{"formula": "ordered Hf0.5Zr0.5Si", "sg": "Cmmm", "xc": "r2SCAN", "density of states within about 0.2 eV of the Fermi level [states/eV per atom]": 0.420, "mean Fermi velocity [10⁵ m/s]": 4.676}
{"formula": "iron zinc telluride FeZnTe2", "sg": "R3m", "xc": "SevenNet-0 (machine-learned potential)", "remark": "not the ground state; without LO-TO splitting", "top optical phonon [cm⁻¹]": 205}